Calculated properties

Task: estimate the DD-PBE0 on HSE06 geometries result for Nb at the Zr position paired with Y at the Zr position in baddeleyite (zirconium dioxide) (charge -1, spin 1/2, about C1 symmetry, nucleus: Nb with 7 O at 2.01 to 2.28 Å, part of the defect and with the most spin) (remark: transition-metal guests' couplings missed their lab check; the orbital term is left out, and may be large).
Answer: dipolar ⁹³Nb hyperfine coupling T (A∥ = A_iso + 2T) 92.3 MHz